DFT results

[HSE06@PBE] ClITl2 (Amm2), ε_biax = -1.6% in the (001) plane: theoretical Eg = 2.00 eV